Simulation summary

- oxygen vacancy near the interface between amorphous Al2O3 and ZnO(11-20), a-Al2O3 side, 1.3 Å from interface 2, local coordination 2 Al + 1 Zn: r²SCAN (remark: one site in one model; one charge is only metastable; a lower structure may be missing; the same calculation in HSE06 missed its lab check) +2/0 CTL relative to the ZnO VBM 2.58 eV
- a-Ga2O3, O atom (bonded to 3 Ga; 2.59 Å from the defect) at an O vacancy with one H 2.6 Å away (charge -1; as H on metal; the missing O was bonded to 4 Ga; the metals nearest to the vacant site are Ga at 1.5 Å, Ga at 1.8 Å, Ga at 2.3 Å, Ga at 2.3 Å and Ga at 3.3 Å): r²SCAN (remark: not checked against measurements; a learned potential made the glass; metals trap two of the electrons; without the cell's charged background, about 0.2 eV higher per unit of positive charge; with the core hole its sign may differ) initial-state O 1s core-level binding energy shift relative to the O average in the defect-free film -0.11 eV, initial-state chemical shift of the O 1s XPS binding energy from the same atom's defect-free value -0.04 eV
- 4H-SiC (P63mc), B on C's site next to P on C's site, 4H polytype, charge 0, on the C site with 4 Si at 1.89 Å and the C site with 4 Si at 1.88 to 1.90 Å, atom: Si with 2 C at 1.86 to 1.87 Å, 1 B at 1.89 Å and 1 P at 2.15 Å, 1.9 Å from the defect: r²SCAN ΔSCF (remark: such values missed their lab check; the frozen core may make Si's shifts 10 to 20% too large) ΔEB(Si 2p) relative to the same site in the perfect lattice -0.80 eV, Si 2p core-level shift with respect to the site-averaged pristine bulk value -0.81 eV, initial-state component of the silicon 2p XPS chemical shift, referenced to the same crystallographic site in the defect-free host -0.65 eV, final-state term of the Si 2p CLS (referenced to the equivalent site in the defect-free bulk) -0.15 eV
- amorphous In-Ga oxide (In:Ga = 1:5), O atom (of those within 4 Å) whose 1s level changes most at an O vacancy (charge +2): HSE06 on r²SCAN geometries (remark: such values missed their lab check; a learned potential made the glass; some sites aren't minima in HSE06; most sites include a lasting rearrangement of the glass) unsigned ¹⁷O QCC (C_Q), avg. of 38 sites 5.42 MHz, minimum magnitude of the ¹⁷O quadrupolar coupling constant C_Q over 38 sites 2.50 MHz, maximum absolute nuclear quadrupole coupling constant C_Q of oxygen-17 among 38 sites 7.73 MHz, standard deviation (1σ) of the magnitude of the ¹⁷O quadrupolar coupling constant C_Q over 38 sites 1.29 MHz, average of abs(C_Q) for oxygen-17 over the 4 sites where it is bound to 2 Ga 5.46 MHz, average of abs(C_Q) for oxygen-17 over the 20 sites where it is bound to 3 Ga 5.73 MHz
- non-crystalline In–Ga–Zn oxide with [In]:[Ga]:[Zn] = 1:2:1, Zn atom (bonded to 5 O; 3.54 Å from the defect) at an O vacancy holding one H (charge +1; as H on metal; the missing O was bonded to 1 In and 2 Ga; nearest metals Ga at 1.7 Å, In at 2.7 Å, Ga at 2.9 Å, Ga at 3.0 Å and Zn at 3.1 Å): r²SCAN (remark: not checked against measurements; a learned potential made the glass; without the cell's charged background, about 0.2 eV higher per unit of positive charge; with the core hole its sign may differ) initial-state Zn 1s core-level binding energy shift relative to the Zn average in the defect-free film -0.61 eV, initial-state chemical shift of the Zn 1s XPS binding energy from the same atom's defect-free value -0.30 eV
- non-crystalline In–Ga–Zn oxide with [In]:[Ga]:[Zn] = 3:1:2, O atom (bonded to 1 In, 1 Ga and 1 Zn; 2.72 Å from the defect) at an O vacancy with one H 2.1 Å away (charge -1; as H on metal; the missing O was bonded to 3 In; the metals nearest to the vacant site are In at 1.8 Å, In at 2.1 Å, In at 2.5 Å, In at 3.7 Å and In at 3.7 Å): HSE06 on r²SCAN geometries (remark: such values missed their lab check; a learned potential made the glass; the structure isn't a minimum in HSE06; it may ionize in a larger cell; metals trap two of the electrons, and in HSE06 such forms are almost never as stable as charge +1) ¹⁷O quadrupole coupling C_Q (eQV_zz/h) -5.33 MHz
- reaction dmap* → CH3N(CH3)CH2C(CH3)O* + H* on Al-terminated Ni2Al3(10-11), dmap: 1-dimethylamino-2-propoxide: rev-vdW-DF2 (remark: not checked against measurements) reaction energy with each species adsorbed separately -0.05 eV
- a-InZnO (In:Zn = 5:1), O atom (neighbours Zn at 1.96 Å (which has 4 O), In at 2.11 Å (5 O), In at 2.20 Å (4 O), In at 2.27 Å (6 O); 2.42 Å from the defect) at an O vacancy with one H 2.6 Å away (charge 0; as H on metal; the missing O was bonded to 3 In; the metals nearest to the vacant site are In at 2.0 Å, In at 2.1 Å, In at 2.3 Å, Zn at 3.3 Å and Zn at 3.3 Å): r²SCAN (remark: a learned potential made the glass; it may ionize in a larger cell; this form is never the stable one in HSE06) integrated s spin density within the atom's PAW sphere 0.010 electrons, p spin population ρp inside the atom's PAW sphere 0.065 electrons